First-principles data

| Crystal | Case | Functional | Remark | Result |
|---|---|---|---|---|
| amorphous HfO2 on amorphous Al2O3 | O atom (bonded to 1 Al at 1.81 Å and 4 Hf at 2.06 to 2.71 Å; 2.3 Å from the defect's centre; 0.5 Å into the amorphous HfO2 from the interface) at an O vacancy (charge -1; spin moment 1 μB; 1.7 Å into the amorphous HfO2 from the interface) in a stack | PBEsol ΔSCF on HSE06 geometries | atoms' shifts narrowly missed their lab check; one small model of the interface; includes a wider rearrangement of the stack | initial-state O 1s binding energy shift relative to the same atom in the defect-free structure 0.07 eV; final-state (screening) contribution to the O 1s binding energy shift relative to the same atom in the defect-free structure -0.27 eV |
| N dangling bond (backed by two Si) with added H near the interface of nitrided SiO2 on Si(110) | 0.2 Å into the Si from interface 2 | r2SCAN | one site in one model; the defect moves or rebonds away from this site; a lower structure may be missing; the same calculation in HSE06 missed its lab check | binding energy of H relative to a free H atom (positive if bound), charge state 0 before and after binding 3.35 eV; binding energy relative to an isolated H atom with the Fermi level at the Si valence band maximum (positive = bound) 3.01 eV; binding energy Eb with respect to a free H atom (EF at Si mid-gap, Eb > 0 if bound) 3.35 eV; E_bind (isolated H atom reference, EF = E_CBM(Si), > 0 if bound) 3.35 eV |
| the reaction CH3C(O)CHCCHCH* → CH3C(O)CHCCHC* + H* on Ir(111) | - | RPBE//rev-vdW-DF2 | - | forward barrier Ea,fwd, referenced to the adsorbed reactant 0.56 eV |
| layer-ordered wurtzite GaN with Sc on 41.7% of cation sites, all in every second (0001) cation layer | stress-free, Ga28Sc20N48 cell | r2SCAN+rVV10 | - | average Z*_Born(Sc) for directions perpendicular to c 3.14 e; mean Born effective charge of scandium parallel to the c axis 3.22 e; average Z*_Born(Ga) for directions perpendicular to c 2.76 e; mean Born effective charge of gallium parallel to the c axis 2.80 e; average Z*_Born(N) for directions perpendicular to c -2.91 e; mean Born effective charge of nitrogen parallel to the c axis -2.98 e |
| clean (100) surface of TiN | inhibitor layer of 1-octanethiol (bound by OctSH → C8H17S* + ½ H2), 1.78 nm² cell | optB88-vdW//r2SCAN+rVV10 | r2SCAN+rVV10 missed its lab check on layers' densities and losses; the layer may not be full | saturation packing density, limited by available sites or by a loss of over 1.0 eV in energy gain relative to the first molecule 5.6 molecules per nm² |
| a 3-atom Ta cluster on bare RuO2(110) | lowest form found, including any reaction with the surface | PBEsol | an atom lies within the surface; it reacts with the surface, and a lower structure may well be missing; the slab's magnetism may be an artefact | minimum intra-cluster Ta-Ta bond length 3.01 Å; minimum distance to surface O atoms 1.81 Å; Bader net charge on the supported cluster (positive = electron-deficient) 7.33 e; cluster net spin magnetic moment from Hirshfeld analysis 0.0 μB; E_adh (vs. isolated cluster at its as-adsorbed geometry, positive if bound) 30.74 eV |
| zinc-blende Ge0.5Si0.5 | Bi_Ge, ordered model, charge +1 | PBEsol (partly with r2SCAN force constants) + T-matrix | not checked against measurements; the real, disordered material conducts heat much less well | resonance frequency for phonon scattering 1.8 THz |
| Si substituting for Ti at the coincidence interface of C54 TiSi2(001) with Ti-terminated TiN(111) | one antisite atom per 1.38 nm², matched at 7:19 surface cells, rotated by 4.2°, TiN strained by -3.1% and -3.6%, with a the shortest axis and c the longest | r2SCAN | not checked against measurements; an idealized interface, with no sites tried inside the TiN; the host has moments that may be an artifact; the interface was relaxed in a higher electronic state | energy change on moving the solute from a substitutional site in bulk TiSi2 to the most stable segregation site -3.30 eV |